| formula | case | method | remark | Ti 2p3/2 core-level shift with respect to the substrate line [eV] |
|---|---|---|---|---|
| clean TiN(100) surface | surface Ti atom (bonded to 5 N, and to N of the adsorbate; 0.1 Å below the adsorbate-free surface's top heavy atom) beside intact adsorbed 1,2,4-triazole, θ = 0.86 nm⁻² | RPBE ΔSCF on r2SCAN+rVV10 geometries | its lab check passed, but had no case like this | 0.08 |